{"compound": "Si(100)-(2×1), with one F on each dimer atom", "system": "recoil ejection of SiF from the surface, kick 50° from the outward normal at a random open azimuth to the group SiF as a whole, which has 3 Si-Si bonds to the surface and whose Si lies 1.51 Å below the highest atom, 1.18 nm² cell at 0 K, one trajectory after a recoil of 7.925 eV, the departing fragment being the kicked atoms with any ligands that hung on them, less any that have broken away", "method": "r2SCAN molecular dynamics", "remark": "may be off, as the trajectory didn't conserve energy well", "Δz of the departing fragment at 226.94 fs [Å]": 3.52, "Δz of the departing fragment at 282.51 fs [Å]": 4.01}
{"compound": "Mo(110), with half a layer of O in threefold hollows (2×1), then modified (added F: 7.2 per nm²)", "system": "recoil ejection of MoO from the surface, kick along the outward normal to the group MoO as a whole with ligands that it shared with its neighbours, which has 10 Mo-Mo, 1 Mo-F, 1 Mo-O and 2 O-Mo bonds to the surface and whose Mo lies 1.42 Å below the highest atom, 1.12 nm² cell at 0 K, one trajectory after a recoil of 15.35 eV, the departing fragment being the kicked atoms with any ligands that hung on them, less any that have broken away", "method": "r2SCAN molecular dynamics", "Δz of the departing fragment at 106.93 fs [Å]": 3.54, "Δz of the departing fragment at 135.6 fs [Å]": 4.02, "Δz of the departing fragment at 167.26 fs [Å]": 4.52, "Δz of the departing fragment at 206.31 fs [Å]": 5.02}
{"compound": "reconstructed clean monoclinic HfO2(001) after O → 2 Br replacement at a density of 2.8 per nm²", "system": "recoil ejection of HfBr from the surface, E_recoil = 15.04 eV applied to HfBr as a whole along the outward surface normal, 3 Hf-O and 1 Hf-Br surface bonds, Hf 2.47 Å below the topmost atom, 1.06 nm² cell, 0 K, single trajectory, desorbing fragment = kicked atoms and any ligands dragged along, minus those lost", "method": "r2SCAN molecular dynamics", "remark": "may be off, as the trajectory didn't conserve energy well", "Δz of the departing fragment at 16.01 fs [Å]": 0.53, "Δz of the departing fragment at 32.74 fs [Å]": 1.02, "Δz of the departing fragment at 53.48 fs [Å]": 1.54, "Δz of the departing fragment at 76.13 fs [Å]": 2.01, "Δz of the departing fragment at 106.55 fs [Å]": 2.51, "Δz of the departing fragment at 145.48 fs [Å]": 3.02}
{"compound": "α-Al2O3(0001) covered by 15.3 bridging OH groups per nm²", "system": "recoil ejection of Al from the surface, kick along the outward normal to the Al atom, which has 6 Al-O bonds to the surface and lies 1.76 Å below the highest atom, 1.37 nm² cell at 0 K, one trajectory after a recoil of 8.111 eV, the departing fragment being the kicked atoms with any ligands that hung on them, less any that have broken away", "method": "r2SCAN molecular dynamics", "remark": "may be off, as the trajectory didn't conserve energy well", "Δz of the departing fragment at 7.47 fs [Å]": 0.53, "Δz of the departing fragment at 17.02 fs [Å]": 1.03, "Δz of the departing fragment at 30.7 fs [Å]": 1.52, "Δz of the departing fragment at 54.94 fs [Å]": 2.02, "Δz of the departing fragment at 96.93 fs [Å]": 2.50, "Δz of the departing fragment at 127.67 fs [Å]": 3.01}